PBEsol+U+SOC gives U3O8 in P-31m (remark: doubtful: it includes the strain energy of another functional's geometry) an energy per atom referenced to the Cmmm structure of 274.4 meV atom⁻¹.